amorphous InGaZnO4 with 6.9 OH per nm², O atom (in C5H8InO3; bonded to C and In; one of 2 alike) of the adsorbed product of the step O-In(acac)2* + H2O → O-In(OH)(acac)* + Hacac (earlier: In(acac)3 binds at O-H and loses acac as Hacac), coverage 0.86 per nm² by r2SCAN ΔSCF on r2SCAN+rVV10 geometries (remark: not checked against measurements; one small patch, and a learned potential made the glass; the surface is metastable, as it has a lower form; the product may have lower forms) -> core-level O 1s binding-energy shift (relative to O bonded to C and In in gaseous In(acac)3) -0.14 eV, initial-state part of the O 1s shift (relative to O bonded to C and In in gaseous In(acac)3) 0.71 eV, final-state (screening) part of the O 1s shift (relative to O bonded to C and In in gaseous In(acac)3) -0.85 eV
methylated amorphous SiO2 with 2.8 × 10¹⁴ Si-CH3/cm² and 1.4 × 10¹⁴ OH/cm² (SiOCH model), (3-aminopropyl)triethoxysilane adsorbed, 1.45 nm² cell by r2SCAN+rVV10 (remark: one patch of a glass that a learned potential made; the slab may have a lower form) -> Δμz of the cell on adsorption, with z along the outward normal and positive meaning positive end outward 0.58 e Å, zero-point energy (ZPE) contribution to the adsorption energy 0.12 eV, harmonic adsorption entropy at 250 °C and 1 bar -247 J/(mol K)
clean Ru(0001), reaction Ru(tmm)(CO)3 → Ru(tmm)(CO)3* (between the inhibitors; Ru(tmm)(CO)3 = tricarbonyl(trimethylenemethane)ruthenium) at a full inhibitor layer of benzaldehyde (bound by benzaldehyde → C7H5O* + ½ H2; 2.5 per nm²), less one molecule per cell,, 1.57 nm² cell by optB88-vdW//r2SCAN+rVV10 (remark: not checked against measurements; the inhibitors move aside, over an unknown barrier; the top may be a constrained point on the way into the layer) -> ETS − E(separated reactants) -0.35 eV, energy barrier with respect to the adsorbed state 0.52 eV